cubic Br6KRbRe (F-43m, no. 216); mTASK (remark: not the ground state; doubtful); conduction-band effective mass: 1.79 m₀
trigonal Ag2Al3 (P-3m1, no. 164); DFT-PBEsol; DOS within ~0.4 eV of E_F: 0.318 states/eV per atom
monoclinic C6Hf5Ta (C2/m, no. 12), (010) surface, 9.7 Å thick film; DFT-r2SCAN (remark: doubtful); DOS within ~0.2 eV of E_F: 0.277 states/eV per atom
monoclinic Cr2Pd3Pt5 (Pm, no. 6); DFT-r2SCAN (remark: not the ground state); V/N: 14.9 A^3/atom
tetragonal B2Fe2Gd (I4/mmm, no. 139), (101) surface, 6.7 Å thick film; DFT-HSE06; DOS within ~0.2 eV of E_F: 0.161 states/eV per atom; spin polarisation near the Fermi level: 89.41 %; maximum local spin moment: 6.950 μB
rhombohedral CaO6TeZn2 (R3, no. 146); HISS; calculated largest gap near E_F: 5.032 eV; calculated energy separation between the highest filled and lowest empty states: 5.032 eV
Ni5Zn2As (I4/mmm), (100) surface, 9.0 Å film; DFT-r2SCAN; ⟨d_NN⟩: 2.430 Å; geometric slab thickness excluding atomic radii: 7.473 Å; minimum interatomic distance: 2.341 Å
monoclinic ordered RbCuMnTe0.5S1.5 (C2, no. 5); DFT (LDA) (remark: not the ground state); maximum local spin moment: 4.339 μB
orthorhombic Pd3Te2 (Cmcm, no. 63), (110) surface, 14.8 Å thick film; r²SCAN+SOC; DOS within ~0.2 eV of E_F: 0.558 states/eV per atom
monoclinic AuCa2Ge2 (C2/m, no. 12), (010) surface, 6.6 Å thick film; DFT-PBEsol; surface energy γ: 1.12 J m-2
tetragonal Ga4Ir3RuY2 (P-4m2, no. 115), neutral Ir-on-Ga antisite (Ir_Ga) (site 1 of 3), calculated in a cell of 30 atoms; r²SCAN+SOC; DOS within ~0.4 eV of E_F: 0.550 states/eV per atom
orthorhombic Ag3PSe4 (Pmn21, no. 31), Cr replacing P (Cr_P), 1 out of 4; DFT-HSE06 (remark: doubtful: it includes the strain energy of another functional's geometry); energy of substitution: 0.48 eV
triclinic C3Ge11InSn3 (P1, no. 1), small pair separation; PET-OMAD-S (machine-learned potential) (remark: doubtful: the cells may differ in a second way, such as a distortion that only some of them made, so their differences needn't come from the stated change); pair interaction energy (negative = attractive): -1.114 eV
tetragonal AlCa3Mg2 (P4/mmm, no. 123), (110) surface, 10.8 Å thick film; DFT (LDA) (remark: doubtful: it includes the strain energy of another functional's geometry); surface energy γ: 0.74 J m-2
cubic BaCa3Pd (Pm-3m, no. 221), neutral missing Ca atom (v_Ca), calculated in a cell of 35 atoms; DFT-HSE06; DOS within ~0.4 eV of E_F: 0.743 states/eV per atom
monoclinic Co4Si5 (P21/m, no. 11), Au replacing Co (Au_Co) (site 1 of 4), 1 out of 16; DFT-r2SCAN; a: 5.515 Å; unit-cell edge length b: 3.462 Å; unit-cell edge length c: 11.61 Å; average bond length at the dopant site (6 nearest neighbors): 2.481 Å; change in average atomic volume: 2.275 %
monoclinic AlAsIn3N3 (Pm, no. 6), neutral In-on-As antisite (In_As), calculated in a cell of 32 atoms; DFT (LDA); DOS within ~0.4 eV of E_F: 0.102 states/eV per atom
tetragonal ordered K0.5Na0.5MgBi (P4mm, no. 99), Ge replacing Bi (Ge_Bi) (site 1 of 2), 1 out of 8; DFT-r2SCAN (remark: doubtful); total spin moment m_s of the cell: 0.333 μB; maximum local spin moment: 0.080 μB
cubic AuMgPdZn (F-43m, no. 216), (110) surface, 6.6 Å thick film; DFT-PBEsol; work function Φ: 4.42 eV
zinc-blende PoZn, neutral Po-on-Zn antisite (Po_Zn), 32-site supercell, μ_Po at the Po-rich limit; PET-MAD-S 1.6 (machine-learned potential); formation energy: 1.32 eV
La4PtZn3 (P4/mmm), neutral La-on-Zn antisite (14-fold site), 32-atom cell; HSE03; DOS within ~0.4 eV of E_F: 0.755 states/eV per atom
hexagonal AsC2GeZr4 (P-6m2, no. 187); DFT-PBEsol; elastic stiffness c33: 278.2 GPa; elastic stiffness c44: 124.7 GPa; Poisson's ratio (Voigt–Reuss–Hill average): 0.248; polycrystalline P-wave velocity: 6.500 km s⁻¹; polycrystalline transverse sound velocity: 3.761 km s⁻¹; Debye temperature derived from elastic moduli: 492.4 K
CoNi2Al4 (R-3m), (0001) surface, 12.9 Å film; r²SCAN+rVV10; DOS within ~0.2 eV of E_F: 0.162 states/eV per atom
tetragonal PTa (I41md, no. 109), Nb replacing Ta (Nb_Ta), dopant: Nb, 10%; WC; calculated energy separation between the highest filled and lowest empty states: 0.000 eV
trigonal Ge2Si (P-3m1, no. 164), P replacing Ge (P_Ge) (site 1 of 4), 1 out of 24; DFT-r2SCAN; a: 3.946 Å; unit-cell edge length c: 19.27 Å; average bond length at the dopant site (4 nearest neighbors): 2.352 Å; change in average atomic volume: -0.637 %
triclinic In2S3 (P-1, no. 2), Bi replacing S (Bi_S) (site 1 of 3), 1 out of 18; DFT-PBEsol; calculated energy separation between the highest filled and lowest empty states: 0.000 eV
hexagonal Bi2FeSc3Zr3 (P-62m, no. 189); PET-OMat-S (machine-learned potential); G_VRH: 39.29 GPa; E_Hill: 101.3 GPa; elastic stiffness c11: 131.3 GPa; elastic stiffness c12: 58.47 GPa; elastic stiffness c13: 59.11 GPa; elastic stiffness c33: 108.1 GPa
trigonal CSe2TaV (P3m1, no. 156); r²SCAN+D3(BJ); DOS within ~0.2 eV of E_F: 0.220 states/eV per atom
Ti2W (P-3m1), neutral Ti vacancy, 27-atom cell, Ti-rich; DFT-r2SCAN; formation energy: 2.89 eV
Hf3Ni2Zn9 (Immm), (001) surface, 10.9 Å film; DFT-r2SCAN; DOS within ~0.2 eV of E_F: 0.564 states/eV per atom
trigonal In2N6Sc3Y (P3m1, no. 156), P replacing N (P_N) (site 1 of 6), 1 out of 24; DFT-HSE06 (remark: doubtful: it includes the strain energy of another functional's geometry); energy of substitution: 2.52 eV
orthorhombic AuCu5 (Cmmm, no. 65), neutral missing Cu atom (v_Cu) (site 1 of 3), 36-site supercell, μ_Au at the Au-rich limit; DFT-HSE06 (remark: doubtful: it includes the strain energy of another functional's geometry); formation energy: 0.68 eV